DFT results

Q: What does DFT-r2SCAN give for Ba4SeTe3 (space group Pmmm) (remark: without LO-TO splitting)?
A: The highest phonon wavenumber at q = 0 (without LO–TO splitting) is 121 cm-1.

Task: estimate the DFT-HSE06 result for RhCo3Al4 (space group P4/mmm) (remark: without LO-TO splitting).
Answer: highest phonon wavenumber at q = 0 (without LO–TO splitting) 450 cm-1